Simulation summary

compound, symmetry, method, r²SCAN linear thermal expansion coefficient αc at 300 K [10⁻⁶/K]
Th4NiN4, No. 139, "r2SCAN, quasi-harmonic to first order", 7.1